Within DFT (r2SCAN), Na<sub>2</sub>H<sub>2</sub>S<sub>3</sub>O<sub>10</sub>F<sub>2</sub> (P2<sub>1</sub>2<sub>1</sub>2, no. 18) is found to have a clamped-ion permittivity ε<sub>∞</sub> computed with the r2SCAN functional of 2.01.
K<sub>2</sub>Mg<sub>3</sub>SiP<sub>4</sub> (C222, no. 21) was studied in DFT (r2SCAN), where its clamped-ion permittivity ε<sub>∞</sub> computed with the r2SCAN functional equals 5.61.
Within DFT (r2SCAN), hexagonal LiBH<sub>4</sub> is found to have a clamped-ion permittivity ε<sub>∞</sub> computed with the r2SCAN functional of 2.36.
Te<sub>2</sub>S<sub>7</sub> (C2, no. 5) was studied in DFT (r2SCAN), where its clamped-ion permittivity ε<sub>∞</sub> computed with the r2SCAN functional equals 8.31.
Within DFT (r2SCAN), GeTe<sub>2</sub> (I-42d, no. 122) is found to have a clamped-ion permittivity ε<sub>∞</sub> computed with the r2SCAN functional of 10.28.
Within DFT (r2SCAN), CaBeO2 (I-42d) is found to have a clamped-ion permittivity ε<sub>∞</sub> computed with the r2SCAN functional of 3.41.
the lanthanum lutetium yttrium oxide La<sub>3</sub>Lu<sub>4</sub>YO<sub>12</sub> (Pm, no. 6) was studied in DFT (r2SCAN), where its clamped-ion permittivity ε<sub>∞</sub> computed with the r2SCAN functional equals 4.31.
Within DFT (r2SCAN), the potassium platinum sulfide KPt<sub>2</sub>S<sub>3</sub> (R-3m, no. 166) is found to have a clamped-ion permittivity ε<sub>∞</sub> computed with the r2SCAN functional of 7.47.
the barium lutetium sulfide BaLu<sub>2</sub>S<sub>4</sub> (Cmcm, no. 63) was studied in DFT (r2SCAN), where its clamped-ion permittivity ε<sub>∞</sub> computed with the r2SCAN functional equals 5.75.
CsInBr3 (I4/m) was studied in DFT (r2SCAN), where its clamped-ion permittivity ε<sub>∞</sub> computed with the r2SCAN functional equals 5.02.
Within DFT (r2SCAN), Ga2SeS2 (Imm2) is found to have a clamped-ion permittivity ε<sub>∞</sub> computed with the r2SCAN functional of 6.02.
Within DFT (r2SCAN), the strontium lutetium oxide Sr<sub>3</sub>Lu<sub>2</sub>O<sub>6</sub> (R-3c, no. 167) is found to have a clamped-ion permittivity ε<sub>∞</sub> computed with the r2SCAN functional of 3.77.
Within DFT (r2SCAN), the strontium titanium nitride SrTiN<sub>2</sub> (P4/nmm, no. 129) is found to have a clamped-ion permittivity ε<sub>∞</sub> computed with the r2SCAN functional of 7.24.
Within DFT (r2SCAN), the hafnium titanium oxide Hf<sub>3</sub>TiO<sub>8</sub> (I-42m, no. 121) is found to have a clamped-ion permittivity ε<sub>∞</sub> computed with the r2SCAN functional of 4.99.
K3NCl6 (C2/m) was studied in DFT (r2SCAN), where its clamped-ion permittivity ε<sub>∞</sub> computed with the r2SCAN functional equals 2.82.
LiTlPo (Pnma, no. 62) was studied in DFT (r2SCAN), where its clamped-ion permittivity ε<sub>∞</sub> computed with the r2SCAN functional equals 12.89.
Within DFT (r2SCAN), demicheleite-(I) (BiSI) (Pnma, no. 62) is found to have a clamped-ion permittivity ε<sub>∞</sub> computed with the r2SCAN functional of 8.66.
Within DFT (r2SCAN), SrZnSbF (P4/nmm, no. 129) is found to have a clamped-ion permittivity ε<sub>∞</sub> computed with the r2SCAN functional of 8.16.
Within DFT (r2SCAN), the sodium thallium fluoride Na<sub>4</sub>TlF<sub>5</sub> (R-3m, no. 166) is found to have a clamped-ion permittivity ε<sub>∞</sub> computed with the r2SCAN functional of 2.87.
Within DFT (r2SCAN), the rubidium sodium indium telluride RbNaIn<sub>2</sub>Te<sub>4</sub> (I422, no. 97) is found to have a clamped-ion permittivity ε<sub>∞</sub> computed with the r2SCAN functional of 7.13.
the bismuth magnesium gallium sulfide BiMg<sub>2</sub>GaS<sub>5</sub> (P3m1, no. 156) was studied in DFT (r2SCAN), where its clamped-ion permittivity ε<sub>∞</sub> computed with the r2SCAN functional equals 6.41.
Li3SbS4 (I-42m) was studied in DFT (r2SCAN), where its clamped-ion permittivity ε<sub>∞</sub> computed with the r2SCAN functional equals 4.18.
Within DFT (r2SCAN), TlAgSe (Pnma) is found to have a clamped-ion permittivity ε<sub>∞</sub> computed with the r2SCAN functional of 13.58.
cubic K<sub>2</sub>HfCl<sub>6</sub> was studied in DFT (r2SCAN), where its clamped-ion permittivity ε<sub>∞</sub> computed with the r2SCAN functional equals 2.88.
Within DFT (r2SCAN), the lithium copper sulfide LiCu<sub>3</sub>S<sub>2</sub> (P2<sub>1</sub>, no. 4) is found to have a clamped-ion permittivity ε<sub>∞</sub> computed with the r2SCAN functional of 7.61.
Within DFT (r2SCAN), the thallium indium chloride TlInCl<sub>2</sub> (Fm-3m, no. 225) is found to have a clamped-ion permittivity ε<sub>∞</sub> computed with the r2SCAN functional of 5.82.
Within DFT (r2SCAN), SrCaSiO4 (P21/c) is found to have a clamped-ion permittivity ε<sub>∞</sub> computed with the r2SCAN functional of 3.12.
Within DFT (r2SCAN), the zinc tin sulfide Zn<sub>2</sub>SnS<sub>4</sub> (I-42m, no. 121) is found to have a clamped-ion permittivity ε<sub>∞</sub> computed with the r2SCAN functional of 5.76.
Within DFT (r2SCAN), TlSrHfTaO<sub>6</sub> (F-43m, no. 216) is found to have a clamped-ion permittivity ε<sub>∞</sub> computed with the r2SCAN functional of 5.13.
Within DFT (r2SCAN), CaBe(CO<sub>3</sub>)<sub>2</sub> (C2, no. 5) is found to have a clamped-ion permittivity ε<sub>∞</sub> computed with the r2SCAN functional of 2.33.
KSbO<sub>2</sub> (C2/c, no. 15) was studied in DFT (r2SCAN), where its clamped-ion permittivity ε<sub>∞</sub> computed with the r2SCAN functional equals 3.54.
Within DFT (r2SCAN), the cadmium zinc selenide Cd<sub>3</sub>ZnSe<sub>4</sub> (I-42m, no. 121) is found to have a clamped-ion permittivity ε<sub>∞</sub> computed with the r2SCAN functional of 6.52.